DFT results

crystal	space group	theory	plasma frequency [eV]	rms Fermi velocity [×10⁵ m/s]	resistivity times mean free path [×10⁻¹⁶ Ω m²]	lowest plasma frequency [eV]	highest plasma frequency [eV]	resistivity times mean free path along best axis [×10⁻¹⁶ Ω m²]
SrTaO3	P4/mbm	r²SCAN	4.89	7.06	14.7	4.81	5.06	14.0
ErCrB4	Pbam	r²SCAN	0.72	2.35	232	0.61	0.78	191
In4AuY5	P4/mmm, #123	r²SCAN	3.57	4.67	20.5	3.43	3.63	20.0
BaCu2Si2	Cmcm	r²SCAN	4.25	6.06	17.3	3.05	5.21	12.4
Ag4TeF10	I4/m, #87	r²SCAN	0.40	0.50	182	0.25	0.60	84.5
AgSbTe2	R-3m, #166	r2SCAN+rVV10	2.79	5.63	38.1	2.78	2.79	38.0
Zn2Ir2W	Cmmm, #65	r²SCAN	6.05	7.34	10.3	5.13	6.50	8.77
V2B	Fddd	r²SCAN	3.11	2.64	14.6	1.71	3.80	9.82
Pu2LiCs3Br9	P-3m1, #164	r2SCAN+U	0.28	0.52	354	0.12	0.33	256
AlAgZr	Cmcm, #63	r²SCAN	2.75	3.46	24.3	1.92	3.15	17.9
Y3MgAu2	P4/mmm	r²SCAN	4.13	4.83	14.5	3.94	4.23	14.4
HfPt2Ge	Cmcm, #63	r²SCAN	3.98	4.94	16.0	2.53	4.71	12.2